Relaxed structures from a DFT study of the reaction SiCl4 → SiCl3* + Cl* (dissociative adsorption) on bare Pt(111)

They can include metastable forms and reference structures, such as a clean host or a free molecule. Learned potentials proposed many of the starting structures, and made any amorphous part.

A slab (Cl4Pt64Si), relaxed in r2SCAN+rVV10 with the first 32 atoms held:
69
Lattice="11.1024 0 0 -5.5512 9.615 0 0 0 25" pbc="T T F"
Pt 0 1.603 6
Pt 2.776 1.603 6
Pt 5.551 1.603 6
Pt 8.327 1.603 6
Pt -1.388 4.006 6
Pt 1.388 4.006 6
Pt 4.163 4.006 6
Pt 6.939 4.006 6
Pt -2.776 6.41 6
Pt 0 6.41 6
Pt 2.776 6.41 6
Pt 5.551 6.41 6
Pt -4.163 8.814 6
Pt -1.388 8.814 6
Pt 1.388 8.814 6
Pt 4.163 8.814 6
Pt 1.388 0.801 8.266
Pt 4.163 0.801 8.266
Pt 6.939 0.801 8.266
Pt 9.715 0.801 8.266
Pt 0 3.205 8.266
Pt 2.776 3.205 8.266
Pt 5.551 3.205 8.266
Pt 8.327 3.205 8.266
Pt -1.388 5.609 8.266
Pt 1.388 5.609 8.266
Pt 4.163 5.609 8.266
Pt 6.939 5.609 8.266
Pt -2.776 8.012 8.266
Pt 0 8.012 8.266
Pt 2.776 8.012 8.266
Pt 5.551 8.012 8.266
Pt 0 0.001 10.509
Pt 2.776 0.002 10.511
Pt 5.552 0.001 10.509
Pt 8.327 0.003 10.508
Pt -1.388 2.406 10.513
Pt 1.389 2.406 10.509
Pt 4.163 2.406 10.509
Pt 6.94 2.406 10.513
Pt -2.775 4.809 10.513
Pt 0 4.809 10.509
Pt 2.776 4.812 10.507
Pt 5.552 4.809 10.508
Pt -4.164 7.214 10.509
Pt -1.386 7.214 10.509
Pt 1.39 7.213 10.507
Pt 4.162 7.213 10.507
Pt 0.009 1.603 12.791
Pt 2.777 1.607 12.793
Pt 5.544 1.603 12.791
Pt 8.328 1.6 12.794
Pt -1.38 4.015 12.794
Pt 1.394 4.011 12.79
Pt 4.159 4.011 12.789
Pt 6.934 4.015 12.795
Pt -2.775 6.424 12.79
Pt 0.003 6.42 12.79
Pt 2.777 6.415 12.792
Pt 5.55 6.42 12.79
Pt -4.162 8.819 12.794
Pt -1.388 8.819 12.794
Pt 1.385 8.815 12.79
Pt 4.167 8.815 12.79
Cl 8.329 1.273 15.915
Cl -1.124 4.146 15.917
Cl 6.665 4.138 15.91
Si 8.323 3.186 16.585
Cl 8.318 3.188 18.604

A slab (Cl4Pt64Si), relaxed in r2SCAN+rVV10 with the first 32 atoms held:
69
Lattice="11.1024 0 0 -5.5512 9.615 0 0 0 25" pbc="T T F"
Pt 0 1.603 6
Pt 2.776 1.603 6
Pt 5.551 1.603 6
Pt 8.327 1.603 6
Pt -1.388 4.006 6
Pt 1.388 4.006 6
Pt 4.163 4.006 6
Pt 6.939 4.006 6
Pt -2.776 6.41 6
Pt 0 6.41 6
Pt 2.776 6.41 6
Pt 5.551 6.41 6
Pt -4.163 8.814 6
Pt -1.388 8.814 6
Pt 1.388 8.814 6
Pt 4.163 8.814 6
Pt 1.388 0.801 8.266
Pt 4.163 0.801 8.266
Pt 6.939 0.801 8.266
Pt 9.715 0.801 8.266
Pt 0 3.205 8.266
Pt 2.776 3.205 8.266
Pt 5.551 3.205 8.266
Pt 8.327 3.205 8.266
Pt -1.388 5.609 8.266
Pt 1.388 5.609 8.266
Pt 4.163 5.609 8.266
Pt 6.939 5.609 8.266
Pt -2.776 8.012 8.266
Pt 0 8.012 8.266
Pt 2.776 8.012 8.266
Pt 5.551 8.012 8.266
Pt 0 0 10.51
Pt 2.778 -0.001 10.507
Pt 5.551 -0.001 10.508
Pt -1.387 2.403 10.51
Pt 1.388 2.404 10.51
Pt 4.163 2.404 10.51
Pt 6.939 2.404 10.51
Pt 0 4.81 10.507
Pt 2.776 4.807 10.51
Pt 5.551 4.806 10.516
Pt 8.326 4.807 10.51
Pt -4.164 7.211 10.51
Pt -1.387 7.212 10.508
Pt 1.387 7.212 10.508
Pt 4.164 7.211 10.51
Pt 2.774 9.614 10.507
Pt 0 1.602 12.794
Pt 2.772 1.598 12.79
Pt 5.551 1.596 12.788
Pt 8.331 1.598 12.79
Pt -1.382 4.005 12.79
Pt 1.382 4.005 12.79
Pt 4.156 4.002 12.794
Pt 6.947 4.003 12.794
Pt -2.77 6.414 12.788
Pt 0 6.41 12.792
Pt 2.77 6.414 12.789
Pt 5.552 6.42 12.794
Pt -4.162 8.82 12.791
Pt -1.388 8.814 12.792
Pt 1.387 8.813 12.792
Pt 4.162 8.819 12.791
Cl 3.867 3.827 15.904
Cl 7.181 3.817 15.9
Cl 5.532 6.691 15.929
Si 5.528 4.773 16.582
Cl 5.532 4.75 18.601

A slab (Cl4Pt64Si), relaxed in r2SCAN+rVV10 with the first 32 atoms held:
69
Lattice="11.1024 0 0 -5.5512 9.615 0 0 0 25" pbc="T T F"
Pt 0 1.602 6
Pt 2.776 1.602 6
Pt 5.551 1.602 6
Pt 8.327 1.602 6
Pt -1.388 4.006 6
Pt 1.388 4.006 6
Pt 4.163 4.006 6
Pt 6.939 4.006 6
Pt -2.776 6.41 6
Pt 0 6.41 6
Pt 2.776 6.41 6
Pt 5.551 6.41 6
Pt -4.163 8.814 6
Pt -1.388 8.814 6
Pt 1.388 8.814 6
Pt 4.163 8.814 6
Pt 1.388 0.801 8.266
Pt 4.163 0.801 8.266
Pt 6.939 0.801 8.266
Pt 9.715 0.801 8.266
Pt 0 3.205 8.266
Pt 2.776 3.205 8.266
Pt 5.551 3.205 8.266
Pt 8.327 3.205 8.266
Pt -1.388 5.609 8.266
Pt 1.388 5.609 8.266
Pt 4.163 5.609 8.266
Pt 6.939 5.609 8.266
Pt -2.776 8.012 8.266
Pt 0 8.012 8.266
Pt 2.776 8.012 8.266
Pt 5.551 8.012 8.266
Pt 0 -0.001 10.51
Pt 5.551 0 10.508
Pt -1.386 2.404 10.509
Pt 1.387 2.404 10.509
Pt 4.163 2.403 10.513
Pt 6.939 2.403 10.512
Pt -2.775 4.807 10.508
Pt 0 4.809 10.508
Pt 2.775 4.806 10.508
Pt 5.551 4.807 10.513
Pt -4.163 7.211 10.509
Pt -1.386 7.21 10.508
Pt 1.386 7.209 10.508
Pt 4.162 7.211 10.51
Pt -2.775 9.613 10.509
Pt 2.776 9.613 10.509
Pt 0 1.6 12.793
Pt 2.767 1.596 12.79
Pt 5.552 1.593 12.792
Pt 8.335 1.597 12.789
Pt -1.383 4.004 12.789
Pt 1.382 4.003 12.789
Pt 4.157 4.007 12.793
Pt 6.945 4.008 12.792
Pt -2.774 6.413 12.789
Pt 0 6.408 12.792
Pt 2.773 6.412 12.79
Pt 5.551 6.417 12.79
Pt -4.165 8.813 12.793
Pt -1.391 8.808 12.789
Pt 1.392 8.808 12.789
Pt 4.164 8.813 12.793
Cl 5.556 1.295 15.913
Cl 3.89 4.159 15.919
Cl 7.203 4.169 15.916
Si 5.55 3.207 16.587
Cl 5.55 3.205 18.606

A slab (Cl4Pt64Si), relaxed in r2SCAN+rVV10 with the first 32 atoms held:
69
Lattice="11.1024 0 0 -5.5512 9.615 0 0 0 25" pbc="T T F"
Pt 0 1.603 6
Pt 2.776 1.603 6
Pt 5.551 1.603 6
Pt 8.327 1.603 6
Pt -1.388 4.006 6
Pt 1.388 4.006 6
Pt 4.163 4.006 6
Pt 6.939 4.006 6
Pt -2.776 6.41 6
Pt 0 6.41 6
Pt 2.776 6.41 6
Pt 5.551 6.41 6
Pt -4.163 8.814 6
Pt -1.388 8.814 6
Pt 1.388 8.814 6
Pt 4.163 8.814 6
Pt 1.388 0.801 8.266
Pt 4.163 0.801 8.266
Pt 6.939 0.801 8.266
Pt 9.715 0.801 8.266
Pt 0 3.205 8.266
Pt 2.776 3.205 8.266
Pt 5.551 3.205 8.266
Pt 8.327 3.205 8.266
Pt -1.388 5.609 8.266
Pt 1.388 5.609 8.266
Pt 4.163 5.609 8.266
Pt 6.939 5.609 8.266
Pt -2.776 8.012 8.266
Pt 0 8.012 8.266
Pt 2.776 8.012 8.266
Pt 5.551 8.012 8.266
Pt 8.333 0.019 10.54
Pt 1.396 2.407 10.501
Pt 4.166 2.412 10.502
Pt 6.938 2.409 10.509
Pt 9.713 2.403 10.513
Pt -2.771 4.808 10.519
Pt -0.015 4.793 10.545
Pt 2.782 4.812 10.503
Pt -1.383 7.21 10.501
Pt 1.405 7.205 10.499
Pt 4.175 7.194 10.528
Pt 6.926 7.202 10.527
Pt -2.773 9.611 10.501
Pt 0.008 9.607 10.499
Pt 5.549 9.605 10.503
Pt 5.575 4.81 10.57
Pt 8.33 1.48 12.788
Pt 0.042 1.583 12.759
Pt 2.781 1.589 12.798
Pt 5.522 1.572 12.765
Pt 1.439 4.003 12.805
Pt 4.119 3.986 12.809
Pt 6.84 4.045 12.786
Pt -1.272 4.06 12.793
Pt 0.033 6.44 12.802
Pt 2.769 6.402 12.817
Pt -2.749 6.451 12.776
Pt -4.135 8.83 12.791
Pt -1.381 8.816 12.799
Pt 1.372 8.769 12.803
Pt 4.179 8.775 12.803
Pt 5.539 6.435 12.943
Cl 8.342 3.193 14.553
Si 5.653 6.538 15.184
Cl -3.483 6.616 15.837
Cl 4.725 8.195 15.982
Cl 4.809 4.907 16.104

A slab (Cl4Pt64Si), relaxed in r2SCAN+rVV10 with the first 32 atoms held:
69
Lattice="11.1024 0 0 -5.5512 9.615 0 0 0 25" pbc="T T F"
Pt 0 1.603 6
Pt 2.776 1.603 6
Pt 5.551 1.603 6
Pt 8.327 1.603 6
Pt -1.388 4.006 6
Pt 1.388 4.006 6
Pt 4.163 4.006 6
Pt 6.939 4.006 6
Pt -2.776 6.41 6
Pt 0 6.41 6
Pt 2.776 6.41 6
Pt 5.551 6.41 6
Pt -4.163 8.814 6
Pt -1.388 8.814 6
Pt 1.388 8.814 6
Pt 4.163 8.814 6
Pt 1.388 0.801 8.266
Pt 4.163 0.801 8.266
Pt 6.939 0.801 8.266
Pt 9.715 0.801 8.266
Pt 0 3.205 8.266
Pt 2.776 3.205 8.266
Pt 5.551 3.205 8.266
Pt 8.327 3.205 8.266
Pt -1.388 5.609 8.266
Pt 1.388 5.609 8.266
Pt 4.163 5.609 8.266
Pt 6.939 5.609 8.266
Pt -2.776 8.012 8.266
Pt 0 8.012 8.266
Pt 2.776 8.012 8.266
Pt 5.551 8.012 8.266
Pt 8.331 0.019 10.54
Pt 1.396 2.407 10.5
Pt 4.165 2.413 10.5
Pt 6.938 2.409 10.51
Pt 9.713 2.404 10.514
Pt -2.773 4.807 10.517
Pt -0.018 4.794 10.545
Pt 2.781 4.812 10.502
Pt -1.383 7.211 10.501
Pt 1.403 7.205 10.499
Pt 4.172 7.196 10.528
Pt 6.922 7.202 10.528
Pt -2.774 9.61 10.501
Pt 0.006 9.607 10.499
Pt 5.548 9.603 10.505
Pt 5.574 4.811 10.57
Pt 8.328 1.483 12.788
Pt 0.041 1.583 12.759
Pt 2.78 1.591 12.799
Pt 5.52 1.573 12.765
Pt 1.435 4.003 12.804
Pt 4.117 3.987 12.809
Pt 6.84 4.047 12.787
Pt -1.276 4.062 12.793
Pt 0.03 6.442 12.803
Pt 2.765 6.403 12.813
Pt -2.753 6.452 12.769
Pt -4.134 8.829 12.795
Pt -1.384 8.819 12.801
Pt 1.369 8.771 12.801
Pt 4.18 8.779 12.807
Pt 5.538 6.436 12.945
Cl 8.344 3.201 14.556
Si 5.546 6.555 15.188
Cl 4.551 8.221 15.901
Cl -3.646 6.663 15.958
Cl 4.656 4.93 16.078

A slab (Cl4Pt64Si), relaxed in r2SCAN+rVV10 with the first 32 atoms held:
69
Lattice="11.1024 0 0 -5.5512 9.615 0 0 0 25" pbc="T T F"
Pt 0 1.603 6
Pt 2.776 1.603 6
Pt 5.551 1.603 6
Pt 8.327 1.603 6
Pt -1.388 4.006 6
Pt 1.388 4.006 6
Pt 4.163 4.006 6
Pt 6.939 4.006 6
Pt -2.776 6.41 6
Pt 0 6.41 6
Pt 2.776 6.41 6
Pt 5.551 6.41 6
Pt -4.163 8.814 6
Pt -1.388 8.814 6
Pt 1.388 8.814 6
Pt 4.163 8.814 6
Pt 1.388 0.801 8.266
Pt 4.163 0.801 8.266
Pt 6.939 0.801 8.266
Pt 9.715 0.801 8.266
Pt 0 3.205 8.266
Pt 2.776 3.205 8.266
Pt 5.551 3.205 8.266
Pt 8.327 3.205 8.266
Pt -1.388 5.609 8.266
Pt 1.388 5.609 8.266
Pt 4.163 5.609 8.266
Pt 6.939 5.609 8.266
Pt -2.776 8.012 8.266
Pt 0 8.012 8.266
Pt 2.776 8.012 8.266
Pt 5.551 8.012 8.266
Pt 5.553 0.016 10.499
Pt 1.394 2.409 10.5
Pt 4.17 2.406 10.502
Pt 6.931 2.417 10.529
Pt 9.701 2.406 10.506
Pt -0.005 4.811 10.5
Pt 2.783 4.804 10.5
Pt 8.31 4.796 10.528
Pt -4.163 7.214 10.517
Pt -1.386 7.215 10.501
Pt 1.383 7.22 10.499
Pt 4.167 7.207 10.51
Pt -2.796 9.606 10.544
Pt 2.793 9.61 10.542
Pt 5.55 9.614 10.514
Pt 5.565 4.826 10.569
Pt 0.001 1.645 12.76
Pt 2.795 1.644 12.803
Pt 5.539 1.596 12.813
Pt 8.304 1.632 12.813
Pt -1.361 4.022 12.795
Pt 1.377 4.014 12.798
Pt 4.122 3.975 12.806
Pt 5.536 6.302 12.785
Pt -2.728 6.408 12.767
Pt 0.006 6.41 12.801
Pt 2.732 6.398 12.764
Pt -1.345 8.824 12.802
Pt 1.341 8.819 12.802
Pt -4.06 8.883 12.794
Pt 4.059 8.874 12.786
Pt 6.953 3.981 12.943
Cl 5.554 8.019 14.555
Si 7.075 3.909 15.184
Cl 8.029 2.198 15.857
Cl -2.973 5.495 15.972
Cl 5.231 3.933 16.091

A slab (Cl4Pt64Si), relaxed in r2SCAN+rVV10 with the first 32 atoms held:
69
Lattice="11.1024 0 0 -5.5512 9.615 0 0 0 25" pbc="T T F"
Pt 0 1.602 6
Pt 2.776 1.602 6
Pt 5.551 1.602 6
Pt 8.327 1.602 6
Pt -1.388 4.006 6
Pt 1.388 4.006 6
Pt 4.163 4.006 6
Pt 6.939 4.006 6
Pt -2.776 6.41 6
Pt 0 6.41 6
Pt 2.776 6.41 6
Pt 5.551 6.41 6
Pt -4.163 8.814 6
Pt -1.388 8.814 6
Pt 1.388 8.814 6
Pt 4.163 8.814 6
Pt 1.388 0.801 8.266
Pt 4.163 0.801 8.266
Pt 6.939 0.801 8.266
Pt 9.715 0.801 8.266
Pt 0 3.205 8.266
Pt 2.776 3.205 8.266
Pt 5.551 3.205 8.266
Pt 8.327 3.205 8.266
Pt -1.388 5.609 8.266
Pt 1.388 5.609 8.266
Pt 4.163 5.609 8.266
Pt 6.939 5.609 8.266
Pt -2.776 8.012 8.266
Pt 0 8.012 8.266
Pt 2.776 8.012 8.266
Pt 5.551 8.012 8.266
Pt 2.783 0.006 10.501
Pt 5.558 0.003 10.502
Pt 8.318 0.017 10.528
Pt 11.092 0.003 10.503
Pt 1.385 2.408 10.5
Pt 4.172 2.401 10.501
Pt 9.699 2.395 10.527
Pt -2.773 4.812 10.517
Pt 0.001 4.813 10.501
Pt 2.771 4.818 10.499
Pt 5.555 4.805 10.509
Pt -1.409 7.204 10.545
Pt 1.39 7.229 10.499
Pt 4.183 7.207 10.541
Pt 6.938 7.21 10.514
Pt 6.953 2.423 10.568
Pt 0.027 1.62 12.791
Pt 2.766 1.615 12.799
Pt 5.51 1.576 12.808
Pt 6.925 3.903 12.784
Pt -1.339 4.008 12.773
Pt 1.393 4.01 12.802
Pt 4.122 3.996 12.764
Pt 0.043 6.422 12.803
Pt 2.729 6.417 12.802
Pt -2.67 6.483 12.794
Pt 5.447 6.473 12.788
Pt 1.376 8.812 12.814
Pt 4.138 8.845 12.805
Pt -4.16 8.86 12.758
Pt -1.366 8.86 12.804
Pt 8.342 1.58 12.942
Cl 6.936 5.634 14.553
Si 8.469 1.582 15.184
Cl -1.636 3.252 15.89
Cl 3.93 9.568 15.946
Cl 6.625 1.583 16.089
